Simulation summary

With r2SCAN+rVV10, we obtain for V_Sc⁰ in orthorhombic Sc5Sb2 (Cmcm, no. 63) (Sc-rich) a defect formation energy of 0.88 eV.